gaseous ScCl2(NHtBu), name: (tert-butylamido)dichloroscandium / r2SCAN-D4//ωB97X-D3(BJ) (remark: not checked against measurements) / vertical IP: 8.91 eV / adiabatic ionization energy (AIE) including structural rearrangement of the cation: 8.06 eV / E(neutral) − E(anion) with both at the neutral equilibrium geometry: 0.95 eV / electron affinity E(optimized neutral) − E(optimized anion): 1.16 eV / first VDE of the corresponding monoanion: 1.35 eV
gaseous MnCp(CO)2(OH2)⁺, doublet, cation of: aquadicarbonyl(cyclopentadienyl)manganese / ωB97X-D3(BJ) / Hirshfeld spin population per carbonyl ligand: 0.00 / aqua ligand Hirshfeld spin population: 0.03
complex of one nitrogen vacancy and 2 hydrogen atoms near the interface of Al2SiO5 on GaN(0001), 1.5 Å deep in GaN, interface 1, Ga-face (0001) GaN/Al2SiO5 / DFT-HSE06 (remark: one site in one model; the passivant doesn't stay bonded at the defect; the defect moves or rebonds away from this site) / spin-only total magnetic moment of the supercell, charge state +5: 0.00 μB
aqueous Ge(OH)3-OGe(OH)3 + OH⁻ reaction (Ge–O cleavage, GeO2 cluster model), no further explicit waters, etchant at 1 mol/L, associative path / LC-ωPBE-D3(BJ)/SMD//B3LYP-D4 (remark: this method missed its lab check; with so few waters the separated reactants lie too high, so the etchant seems too reactive) / ΔG(separated reactants → reactant complex) at 25 °C: -58.4 kJ mol⁻¹ / Gibbs free energy of the first transition state (Ge-O bond formation and H transfer) relative to the separated reactants at 25 °C: -42.3 kJ mol⁻¹ / ΔG(separated reactants → intermediate adduct) at 25 °C: -77.2 kJ mol⁻¹ / ΔG(isolated reactants → transition state 2) for cleavage of the Ge–O bond at 25 °C: -43.7 kJ mol⁻¹ / G_rel of the product complex (25 °C, reference: infinitely separated reactants): -53.4 kJ mol⁻¹
wurtzite AlN [P63mc], B on Al's site next to Sc on Al's site, charge -1, spin 1/2, about C1 symmetry, nucleus: N with 4 Al at 1.88 to 1.93 Å, 3.54 Å from the atom with the most spin / DFT-HSE06 / a_iso(¹⁴N): 33.8 MHz / nitrogen-14 anisotropic hyperfine parameter (A∥ − a)/2: 1.54 MHz / ¹⁴N nuclear quadrupole coupling constant: 0.28 MHz / quadrupolar asymmetry parameter η_Q: 0.62 / net unpaired spin inside the atomic Voronoi polyhedron: 0.060 electrons / local s-channel spin population (PAW-sphere projection): 0.011 electrons
adlayer of atomic Cu on Al/Cu-terminated θ-CuAl2(101), slab area 1.41 × 10⁻¹⁴ cm² per cell / rev-vdW-DF2 (remark: not checked against measurements; the surface itself rearranges; may be far too high, as forms that rebuild the surface were set aside) / mean formation energy per adsorbate under Cu-rich conditions (μ_Cu of the bulk solid) at 8.5 nm⁻²: -0.04 eV
F on N's site with added H near the interface of SiO2 on the polar faces of GaN, 3.2 Å deep in GaN, interface 1, Ga-face (0001) GaN/SiO2 / HISS (remark: one site in one model; an unsure charge correction; its depth differs with its charge; the same calculation in HSE06 missed its lab check) / Fermi level position above the GaN VBM where the stable charge state changes between +3 and +1: 1.99 eV
OH on F-terminated TiN(111), with a full F layer occupying the next N layer's sites, coverage 1.08 per nm², reacted: split into O (on Ti) and HF (with F from the surface, unbound), 1 O-H bond opened / rev-vdW-DF2 (remark: not checked against measurements; an idealized termination; other products may be lower) / ΔE_ads, reactive, from the gas phase (exothermic < 0): -3.86 eV